First-principles data

When a near-interface Si dangling bond with three C back-bonds at SiO$_2$/4H-SiC(1$\bar{1}$00) (0.2 Å into the 4H-SiC from interface 1, total charge 0, reaction: Si• + H2 → Si-H + H) is calculated with r2SCAN (remark: one path at one site in one model; the end was held apart, and is no minimum; a doubtful saddle; no saddle lies above both ends; only H's modes are counted; the same calculation in HSE06 missed its lab check), the zero-point energy correction to the forward activation energy, with hydrogen is -0.060 eV, the ZPE correction to the forward barrier (D) is -0.043 eV, the zero-point energy correction to the reverse barrier for hydrogen is 0.000 eV, the zero-point energy correction to the reverse barrier for deuterium is 0.000 eV, the reaction ZPE change, products minus reactants, with ¹H is -0.060 eV and the ZPE correction to the reaction energy (D) is -0.043 eV.
We ran r2SCAN on a Si dangling bond (backed by two Si and one O) near the interface of SiO2 on Si(001) (model 3) (0.7 Å into the Si from interface 2, total charge 0, reaction: Si-H → H in one of that atom's back bonds) (remark: one path at one site in one model; only H's modes are counted, with one too many at the saddle; the same calculation in HSE06 missed its lab check) and found that its zero-point energy correction to the forward activation energy, with hydrogen is -0.046 eV, its ZPE correction to the forward barrier (D) is -0.033 eV, its zero-point energy correction to the reverse barrier for hydrogen is -0.013 eV, its zero-point energy correction to the reverse barrier for deuterium is -0.009 eV, its reaction ZPE change, products minus reactants, with ¹H is -0.033 eV and its ZPE correction to the reaction energy (D) is -0.024 eV.
We ran r2SCAN on O-vacancy defect near the interface of an amorphous Al$_2$O$_3$ film on amorphous InGaZnO$_4$ (0.4 Å into the amorphous Al2O3 from interface 2, total charge +2, reaction: H in the O vacancy + H on a nearby anion → the vacancy + H2) (remark: one path at one site in one model; only H's modes are counted, with one too many at the saddle; not checked against measurements) and found that its zero-point energy correction to the forward activation energy, with hydrogen is -0.125 eV, its ZPE correction to the forward barrier (D) is -0.088 eV, its zero-point energy correction to the reverse barrier for hydrogen is -0.021 eV, its zero-point energy correction to the reverse barrier for deuterium is -0.015 eV, its reaction ZPE change, products minus reactants, with ¹H is -0.103 eV and its ZPE correction to the reaction energy (D) is -0.073 eV.
When O-vacancy defect near the interface of an amorphous Al$_2$O$_3$ film on amorphous In$_3$GaZn$_2$O$_8$ (6.7 Å into the amorphous In3GaZn2O8 from interface 2, total charge +2, reaction: H in the O vacancy + H on a nearby anion → the vacancy + H2) is calculated with r2SCAN (remark: one path at one site in one model; the end differs between HSE06 and r2SCAN; only H's modes are counted; not checked against measurements), the zero-point energy correction to the forward activation energy, with hydrogen is -0.110 eV, the ZPE correction to the forward barrier (D) is -0.078 eV, the zero-point energy correction to the reverse barrier for hydrogen is -0.092 eV, the zero-point energy correction to the reverse barrier for deuterium is -0.065 eV, the reaction ZPE change, products minus reactants, with ¹H is -0.018 eV and the ZPE correction to the reaction energy (D) is -0.013 eV.
We ran r2SCAN on a regular Ga-O bond near the interface of amorphous HfO2 on amorphous InGa3Zn2O8 (2.2 Å into the amorphous InGa3Zn2O8 from interface 1, total charge 0, reaction: Ga-O + HF → Ga-F + H-O) (remark: one path at one site in one model; the bonds that change differ from those named; an end point may not be fully relaxed; more than one step, with one saddle converged; the path dips below its start; the path dips below its end; the products have a lower arrangement; only H's modes are counted, with one too many at the saddle; not checked against measurements) and found that its zero-point energy correction to the forward activation energy, with hydrogen is 0.042 eV, its ZPE correction to the forward barrier (D) is 0.030 eV, its zero-point energy correction to the reverse barrier for hydrogen is 0.012 eV, its zero-point energy correction to the reverse barrier for deuterium is 0.008 eV, its reaction ZPE change, products minus reactants, with ¹H is 0.030 eV and its ZPE correction to the reaction energy (D) is 0.021 eV.